DFT results

wurtzite AlN, (Li_Al–Ca_Al) defect complex, charge -2, spin 1/2, about Cs symmetry, nucleus: Al with 4 N at 1.88 to 1.91 Å, 3.21 Å from the atom with the most spin by r2SCAN on HSE06 geometries -> quadrupole coupling eQVzz/h of ²⁷Al 2.44 MHz, net spin on the atom (in its Voronoi cell) -0.001 electrons
alpha-Al2O3 (R-3c), Pt on Al's site, charge -2, spin 1/2, about C1 symmetry, nucleus: Al with 6 O at 1.86 to 1.97 Å, 4.59 Å from the atom with the most spin by DD-PBE0 on HSE06 geometries (remark: this charge is never the stable one) -> quadrupole coupling eQVzz/h of ²⁷Al 1.76 MHz, net spin on the atom (in its Voronoi cell) 0.002 electrons